- Mn2CoNi (space group P4/mmm), (110) surface, 8.1 Å film: MEAM (force field) specific surface energy 1.08 J/m2
- galena (lead sulfide), (110) surface, 10.4 Å film: DFT-PBEsol specific surface energy 0.56 J/m2
- monoclinic HfWO<sub>4</sub>(001) (space group #14), 10.2 Å film: DFT (LDA) specific surface energy 1.07 J/m2
- cubic nickel diarsenide (NiAs<sub>2</sub>) (space group #225), (111) surface, 10.0 Å film: DFT-PBEsol specific surface energy 0.73 J/m2
- rhombohedral antimony(0001), 3.7 Å film: DFT (LDA) (remark: doubtful: it includes the strain energy of another functional's geometry) specific surface energy 0.33 J/m2
- Cd2ZnTe3 (space group I-4m2), (100) surface, 9.1 Å film: DFT-PBE specific surface energy 0.21 J/m2
- trigonal ordered Ga<sub>0.5</sub>Al<sub>0.5</sub>As<sub>0.5</sub>Sb<sub>0.5</sub>(11-20) (space group #156), 6.3 Å film: DFT (LDA) (remark: doubtful: it includes the strain energy of another functional's geometry) specific surface energy 0.71 J/m2
- hexagonal Ti<sub>4</sub>InC<sub>2</sub>Sb(11-20) (space group #187), 8.0 Å film: PET-MAD-S 1.6 (machine-learned potential) specific surface energy 2.08 J/m2